DFT-PBEsol run on LiPd (P-6m2), neutral Li vacancy, 36-atom supercell finished: DOS within ~0.4 eV of EF = 0.318 states/eV per atom
PET-MAD-S 1.6 (machine-learned potential) run on Ga4AlSb5 (R3m), (11-20) surface, 8.7 Å film finished: surface energy per unit area = 0.59 J m-2
DFT-PBE run on Sn2SSe (Pmn21), (100) surface, 6.2 Å film finished: surface energy per unit area = 0.36 J m-2
SevenNet-l3i5 (machine-learned potential) run on WS2, neutral S vacancy in a sheet, in the tungsten-rich limit, using a cell of 36 atoms finished: defect formation energy = 1.22 eV
DFT-r2SCAN run on Cs2SnBrClI4 (I4mm), neutral interstitial Sn, 36-atom host supercell, chemical potentials taken from the elemental phases (remark: doubtful) finished: defect formation energy = 0.27 eV
DFT-PBEsol run on Ti3MoCN (Imm2) finished: DOS within ~0.2 eV of EF = 0.481 states/eV per atom
DFT (LDA) run on (100) In5P2As2Sb surface (I-4m2), 4.3 Å thick finished: surface energy per unit area = 0.55 J m-2
r2SCAN+rVV10 run on Tl6TaNbSe8 (P-43m) (remark: doubtful: it includes the strain energy of another functional's geometry) finished: enthalpy of formation = -0.68 eV/atom
DFT-PBE run on (11-20) GdYSb2 surface (R-3m), 4.4 Å thick finished: maximum site-projected spin moment = 6.943 μB
DFT-PBE run on anatase (TiO2), (110) surface, 8.0 Å thick finished: ionisation energy = 6.92 eV; vs experimental value: TiO2 (anatase, I41/amd): ionisation energy 7.3 eV (valence band maximum relative to vacuum)
r2SCAN+rVV10 run on (010) LaTaO4 surface (P2/c), 17.0 Å thick finished: calculated band-gap energy = 4.38 eV
MACE-MPA-0 (machine-learned potential) run on LiScO2 (P4_12_12) finished: enthalpy of formation = -2.97 eV/atom
DFT-PBEsol run on (11-20) InGaAlAs3 surface (P3m1), 8.2 Å thick finished: CBM depth below vacuum = 4.08 eV
HSE06@PBE run on (101) t-ZrO2 surface, 8.8 Å thick finished: CBM depth below vacuum = 2.24 eV; vs experimental value: ZrO2 (phase not stated): electron affinity 2.4 eV
DFT-r2SCAN run on NbP (I4_1md), neutral Nb on the P site, (001) biaxial strain ε = +1%, 36-atom cell, P-rich limit finished: defect formation energy = 7.02 eV
DFT-PBEsol run on TiMnZnPb (Pmm2) finished: enthalpy of formation = 0.19 eV/atom
DFT-r2SCAN run on ordered GaTe0.5S0.5, 2D form (remark: doubtful) finished: CBM depth below vacuum = 4.30 eV
DFT-PBEsol run on (010) GaAl2Sb3 surface (Imm2), 19.6 Å thick finished: surface energy per unit area = 0.66 J m-2
DFT-PBE run on Pb3S2Se (Imm2), (100) surface, 4.3 Å film finished: surface energy per unit area = 0.16 J m-2
DFT-r2SCAN run on Hf2SnGeO8 (Immm) (remark: doubtful: it includes the strain energy of another functional's geometry) finished: enthalpy of formation = -2.84 eV/atom
DFT-PBE run on hcp Cu (P63/mmc), (11-20) surface, 5.1 Å film finished: surface energy per unit area = 1.52 J m-2; vs experimental value: Cu (Fm-3m): mean surface energy 1.78 J/m²
DFT-PBEsol run on Ru5Rh (C2/m) finished: unit-cell parameter a = 13.85 Å, lattice parameter b = 2.664 Å, c-axis lattice parameter = 4.617 Å, theoretical density = 12.57 g/cm^3, mean nearest-neighbour distance = 2.638 Å, angle between the a and c axes of the conventional cell = 109.5 °
DFT-PBEsol run on YSc5N6 (P-3m1), neutral N vacancy (site 3 of 3), 36-atom cell finished: DOS within ~0.4 eV of EF = 0.139 states/eV per atom
DFT-PBE run on (101) defect stannite ZnIn2Se4 surface, 5.2 Å thick finished: CBM depth below vacuum = 4.82 eV
DFT-r2SCAN run on GdPtBi (F-43m), Sb substituting for Bi, 1 in 8 finished: calculated highest occupied to lowest unoccupied eigenvalue gap = 0.000 eV
WC run on Zn3Tl3AlGa2O12 (Cm) (remark: doubtful: it includes the strain energy of another functional's geometry) finished: energy relative to the composition-weighted average of ZnTlGaO4 and ZnTlAlO4 in their R3m forms = -1.531 meV per atom
LAK run on Hf2ZrCN (R3m) (remark: doubtful: the average over energy may be far from the value at the Fermi level itself, and can even change the other way) finished: DOS within ~0.4 eV of EF = 0.445 states/eV per atom
PBEsol+D3(BJ) run on Cd8S4TeSe3 (P3m1) (remark: doubtful: it includes the strain energy of another functional's geometry) finished: energy relative to the composition-weighted average of Cd2SSe and Cd2STe in their P3m1 forms = 1.215 meV per atom
DFT-PBEsol run on (100) ordered Hf0.5Ti0.5O2 surface (C2/m), 5.1 Å thick (remark: doubtful: it includes the strain energy of another functional's geometry) finished: surface energy per unit area = 1.15 J m-2
DFT-PBE run on Ag3TaSe4 (P-43m) finished: hole eff. mass (directional harmonic avg.) = 0.616 m0
DFT (LDA) run on ordered W0.5Mo0.5Si2 (P2_1/m) finished: DOS within ~0.4 eV of EF = 0.127 states/eV per atom
PET-OMat-S (machine-learned potential) run on (110) B2 GdZn surface, 7.7 Å thick finished: surface energy per unit area = 0.80 J m-2